First-principles data

We ran B3LYP-D4/C-PCM on silicon nitride Si-N scission by HF2⁻ with NH4⁺ (aqueous, cluster model Si(NHSiH3)2F-NHSiH3) (1 M pre-complexed etchant, +3 explicit H2O, associative route) (remark: this method missed its lab check; ωB97M-V's Si-N barriers are far below those from measured etch rates) and found that its Gibbs energy rise at 25 °C (between the two points that set ωB97M-V's barrier) is 55.7 kJ/mol.

When the aqueous cleavage of the Si-C bond of Si(OH)3-CH=CH2 (a cluster model of a low-k film, as made or after a plasma) by water (in neat water with 3 additional explicit waters, direct route without adduct formation) is calculated with B3LYP-D4/C-PCM (remark: this method missed its lab check; a lower path may exist), the Gibbs energy rise at 25 °C (between the two points that set ωB97M-V's barrier) is 177.8 kJ/mol.

We ran B3LYP-D4/C-PCM on cleavage of the Si–O bond in Si(CH3)(OH)2-OSiH3, a molecular model of low-k organosilicate glass, by the H2F3⁻ ion in water (explicit solvation by 3 further H2O, 1 mol dm⁻³ etchant, by an associative mechanism) (remark: this method missed its lab check) and found that its Gibbs energy rise at 25 °C (between the two points that set ωB97M-V's barrier) is 63.6 kJ/mol.

We ran B3LYP-D4/C-PCM on the aqueous cleavage of the Si-C bond of SiF3-CH2SiH3 (a cluster model of SiC or SiCO) by water (3 further explicit waters, in pure water, associative path) (remark: this method missed its lab check) and found that its Gibbs energy rise at 25 °C (between the two points that set ωB97M-V's barrier) is 158.1 kJ/mol.

We ran B3LYP-D4/C-PCM on acid hydrolysis of the Si–O bond in the SiO2 cluster model Si(OSiH3)3-OH by aqueous H3O⁺ (explicit solvation by 3 further H2O, 1 mol dm⁻³ etchant, by an associative mechanism) (remark: this method missed its lab check; probably too high, as the hydronium must stay beside the bond) and found that its Gibbs energy rise at 25 °C (between the two points that set ωB97M-V's barrier) is 81.6 kJ/mol.

We ran B3LYP-D4/C-PCM on the Si(NH2)3-NH2 + HCl reaction in water (Si–N bond breaking, silicon nitride cluster model) (direct reaction with 1 M pre-associated etchant without forming an adduct, 3 extra explicit solvent waters) (remark: this method missed its lab check; a lower path may exist; ωB97M-V's Si-N barriers are far below those from measured etch rates) and found that its Gibbs energy rise at 25 °C (between the two points that set ωB97M-V's barrier) is 64.4 kJ/mol.

We ran B3LYP-D4/C-PCM on the aqueous cleavage of the Si-N bond of Si(NH2)2F-NHSiH3 (a cluster model of silicon nitride) by OH⁻ (no further explicit waters, etchant at 1 mol/L, associative path) (remark: this method missed its lab check; with so few waters the separated reactants lie too high, so the etchant seems too reactive; ωB97M-V's Si-N barriers are far below those from measured etch rates) and found that its Gibbs energy rise at 25 °C (between the two points that set ωB97M-V's barrier) is 69.8 kJ/mol.

We ran B3LYP-D4/C-PCM on water attack on Ge(SiH3)(OH)2–H (molecular model of SiGe) with Ge–H bond scission in the aqueous phase (pure water, 3 explicit water molecules added, via the associative pathway) (remark: this method missed its lab check; ωB97M-V's barriers for Ge and SiGe are far above those from measured etch rates) and found that its Gibbs energy rise at 25 °C (between the two points that set ωB97M-V's barrier) is 140.2 kJ/mol.

We ran B3LYP-D4/C-PCM on aqueous-phase Si–H hydrolysis of SiF3-H by H2O (pure water, 3 explicit water molecules added, via the associative pathway) (remark: this method missed its lab check) and found that its Gibbs energy rise at 25 °C (between the two points that set ωB97M-V's barrier) is 64.4 kJ/mol.

We ran B3LYP-D4/C-PCM on the aqueous oxidation of the Ge-Ge bond of GeH3-GeH3 (a cluster model of germanium) by H2O2 (3 additional explicit water molecules, 1 M etchant, single-step oxidation) (remark: this method missed its lab check; B3LYP-D4 and ωB97M-V disagree, so the saddle may be misplaced; ωB97M-V's barriers for Ge and SiGe are far above those from measured etch rates) and found that its Gibbs energy rise at 25 °C (between the two points that set ωB97M-V's barrier) is 148.8 kJ/mol.

When HF-mediated Si–O bond scission in the SiO2 model cluster Si(OSiH3)2(OH)-OSiH3 in water (explicit solvation by 3 further H2O, 1 mol dm⁻³ etchant, by an associative mechanism) is calculated with B3LYP-D4/C-PCM (remark: this method missed its lab check), the Gibbs energy rise at 25 °C (between the two points that set ωB97M-V's barrier) is 69.2 kJ/mol.

We ran B3LYP-D4/C-PCM on the Si(NH2)2F-N(SiH3)2 + H3PO4 reaction in water (Si–N bond breaking, silicon nitride cluster model) (explicit solvation by 3 further H2O, 1 mol dm⁻³ etchant, by an associative mechanism) (remark: this method missed its lab check; probably overstates the barrier, as another protonated group would leave first; ωB97M-V's Si-N barriers are far below those from measured etch rates) and found that its Gibbs energy rise at 25 °C (between the two points that set ωB97M-V's barrier) is 39.6 kJ/mol.

We ran B3LYP-D4/C-PCM on the aqueous cleavage of the Si-H bond of Si(OSiH3)3-H (a cluster model of silicon's native oxide) by water (pure water, 3 explicit water molecules added, via the associative pathway) (remark: this method missed its lab check) and found that its Gibbs energy rise at 25 °C (between the two points that set ωB97M-V's barrier) is 122.4 kJ/mol.

When HF-mediated Si–O bond scission in the SiO2 model cluster SiF3-OSiF3 in water (explicit solvation by 3 further H2O, 1 mol dm⁻³ etchant, by an associative mechanism) is calculated with B3LYP-D4/C-PCM (remark: this method missed its lab check), the Gibbs energy rise at 25 °C (between the two points that set ωB97M-V's barrier) is 17.0 kJ/mol.

When Si–O bond cleavage in the silicon oxynitride cluster model SiF3-OSi(NH2)3 by HF2⁻ in aqueous solution (explicit solvation by 3 further H2O, 1 mol dm⁻³ etchant, by an associative mechanism) is calculated with B3LYP-D4/C-PCM (remark: this method missed its lab check), the Gibbs energy rise at 25 °C (between the two points that set ωB97M-V's barrier) is 67.3 kJ/mol.

We ran B3LYP-D4/C-PCM on Ge–Si bond oxidation in Ge(SiH3)2(OH)-SiH3 (SiGe model cluster) by aqueous HO2⁻ (with 3 extra water molecules treated explicitly, 1 mol L⁻¹ etchant, oxidation via a multistep mechanism) (remark: this method missed its lab check; ωB97M-V's barriers for Ge and SiGe are far above those from measured etch rates) and found that its Gibbs energy rise at 25 °C (between the two points that set ωB97M-V's barrier) is 28.2 kJ/mol.

When the aqueous cleavage of the Si-O bond of Si(CH3)2(CH2OC(O)(C(CH3)(=CH2)))-OCH2CH3 by OH⁻ (explicit solvation by 3 further H2O, 1 mol dm⁻³ etchant, by an associative mechanism) is calculated with B3LYP-D4/C-PCM (remark: this method missed its lab check), the Gibbs energy rise at 25 °C (between the two points that set ωB97M-V's barrier) is 72.5 kJ/mol.

When the aqueous cleavage of the Si-As bond of Si(OH)3-AsH2 (a cluster model of arsenic-doped silicon) by F⁻ (explicit solvation by 3 further H2O, 1 mol dm⁻³ etchant, by an associative mechanism) is calculated with B3LYP-D4/C-PCM (remark: this method missed its lab check), the Gibbs energy rise at 25 °C (between the two points that set ωB97M-V's barrier) is 53.3 kJ/mol.

When Si–N bond cleavage by F⁻ in the silicon nitride cluster model Si(NH2)(OH)2-NHSiH3 in aqueous solution (explicit solvation by 3 further H2O, 1 mol dm⁻³ etchant, by an associative mechanism) is calculated with B3LYP-D4/C-PCM (remark: this method missed its lab check; ωB97M-V's Si-N barriers are far below those from measured etch rates), the Gibbs energy rise at 25 °C (between the two points that set ωB97M-V's barrier) is 81.5 kJ/mol.

We ran B3LYP-D4/C-PCM on the reaction of SiCl3-Cl with F⁻ in water that breaks the Si–Cl bond (explicit solvation by 3 further H2O, 1 mol dm⁻³ etchant, by an associative mechanism) (remark: this method missed its lab check; rough, as its top isn't a saddle) and found that its Gibbs energy rise at 25 °C (between the two points that set ωB97M-V's barrier) is 41.2 kJ/mol.

When the aqueous cleavage of the Si-Sb bond of SiH2(OH)-SbH2 (a cluster model of antimony-doped silicon) by HF (explicit solvation by 3 further H2O, 1 mol dm⁻³ etchant, by an associative mechanism) is calculated with B3LYP-D4/C-PCM (remark: this method missed its lab check), the Gibbs energy rise at 25 °C (between the two points that set ωB97M-V's barrier) is 63.9 kJ/mol.

We ran B3LYP-D4/C-PCM on the aqueous cleavage of the Si-Ge bond of SiH(OH)2-GeH3 (a cluster model of SiGe) by water (3 further explicit waters, in pure water, associative path) (remark: this method missed its lab check; a lower path may exist; ωB97M-V's barriers for Ge and SiGe are far above those from measured etch rates) and found that its Gibbs energy rise at 25 °C (between the two points that set ωB97M-V's barrier) is 84.8 kJ/mol.

We ran B3LYP-D4/C-PCM on the aqueous cleavage of the Si-O bond of Si(CH3)(OH)2-OSiH3 (a cluster model of a low-k organosilicate) by HO2⁻ (keeping its O-O bond) (explicit solvation by 3 further H2O, 1 mol dm⁻³ etchant, by an associative mechanism) (remark: this method missed its lab check) and found that its Gibbs energy rise at 25 °C (between the two points that set ωB97M-V's barrier) is 76.5 kJ/mol.

When the aqueous-phase reaction of SiH3-OH with F⁻ that breaks the Si–O bond (explicit solvation by 3 further H2O, 1 mol dm⁻³ etchant, by an associative mechanism) is calculated with B3LYP-D4/C-PCM (remark: this method missed its lab check; rough, as its top isn't a saddle), the Gibbs energy rise at 25 °C (between the two points that set ωB97M-V's barrier) is 84.9 kJ/mol.